Calculated properties

- Pd3In2Bi4 (P4/mmm): r2SCAN shear modulus 9 GPa, Young's modulus 25 GPa
- Sc2NiSi2 (C2/m): r2SCAN shear modulus 77 GPa, Young's modulus 191 GPa